DFT results

hexagonal La₃CoWO₆S₃ (P6₃/m), Nb-on-W substitution, at the defect's most favorable μ limit
functional: r²SCAN with HSE06 band edges
remark: further charges may be stable
formation energy at the VBM for charge state -1: 0.82 eV

ZnO, C-on-Zn substitution, at the defect's most favorable μ limit
functional: r²SCAN with HSE06 band edges
remark: further charges may be stable
formation energy at the VBM for charge state +2: -1.10 eV
formation energy at the VBM for charge state +1: 1.30 eV

monoclinic Li₅ReO₆ (C2/m), S-on-O substitution, Wyckoff position 4i (0.27, 0, 0.73), at the chemical potential limit that most favours the defect
functional: r²SCAN with HSE06 band edges
remark: further charges may be stable
formation energy at the VBM for charge state +1: 0.35 eV

monoclinic LaVO₄ (P2₁/c), vanadium-on-La antisite defect, at the defect's most favorable μ limit
functional: r²SCAN with HSE06 band edges
formation energy at the VBM for charge state +3: -3.47 eV
formation energy at the VBM for charge state +2: -3.02 eV
formation energy at the VBM for charge state +1: -0.46 eV
formation energy at the VBM for charge state 0: 2.12 eV
formation energy at the VBM for charge state -1: 5.64 eV
formation energy at the VBM for charge state -2: 10.64 eV

gamma-TeO₂ (P2₁2₁2₁), Fe-on-Te substitution, at the defect's most favorable μ limit
functional: r²SCAN with HSE06 band edges
formation energy at the VBM for charge state +2: 0.85 eV
formation energy at the VBM for charge state +1: 1.09 eV
formation energy at the VBM for charge state 0: 2.10 eV

BaBiSbO6 (P-31c), W on Sb's site, in equilibrium with the phases into which the crystal would decompose
functional: r²SCAN with HSE06 band edges
formation energy at the VBM for charge state +1: -1.04 eV

tetragonal BaWO₄, Nb-on-W substitution, at the defect's most favorable μ limit
functional: r²SCAN with HSE06 band edges
formation energy at the VBM for charge state +2: -0.13 eV
formation energy at the VBM for charge state 0: 1.89 eV
formation energy at the VBM for charge state -1: 3.75 eV

cubic Bi₁₂GeO₂₀ (I23), vanadium-on-Ge substitution, at the defect's most favorable μ limit
functional: r²SCAN with HSE06 band edges
remark: further charges may be stable
formation energy at the VBM for charge state 0: 0.18 eV